crystal  space group  case  method  theoretical minimum direct energy gap [eV]  experiment
LiLuTe₂  P3̄m1, no. 164  (112̄0) surface, film 8.4 angstroms in thickness  r2SCAN+D3(BJ)-ATM  2.083  -
Pb3SSe2  P21/m  (100) surface, 14.8 Å film  hybrid DFT (HSE06)  1.250  -
RbBaBr₃  Pmmn, no. 59  (100) surface, film 7.3 angstroms in thickness  HSE12s  4.913  -
La2Hf2O5Se2  I4/mmm  (101) surface, 12.0 Å film  hybrid DFT (HSE06)  2.622  -
indium sulfide  Imm2, no. 44  -  PBEsol+D3(BJ)  0.874  In2S3 (β, I41/amd): smallest direct gap = 2.03 eV (300 K, optical)
Na₃Ca₂BiO₆  Fddd, no. 70  (001) surface, film 5.0 angstroms in thickness  OFR2  1.595  -
BaNiGe  Cmce, no. 64  (001) surface, film 3.9 angstroms in thickness  hybrid DFT (HSE06)  1.050  -
InGeS3  C2/m  -  HSE06+D3(BJ)  1.730  -
InAlTe₃  Cc, no. 9  -  hybrid DFT (HSE06)  1.842  -
InGa₄AsSb₄  Cm, no. 8  (010) surface, film 6.5 angstroms in thickness  HISS  1.094  -
CdHgO₂  R3̄m, no. 166  (112̄0) surface, film 3.5 angstroms in thickness  TPSS  2.127  -
lead cyanamide  Pnma, no. 62  two-dimensional (2D) nanosheet, N = 2 layers  hybrid DFT (HSE06)  2.990  -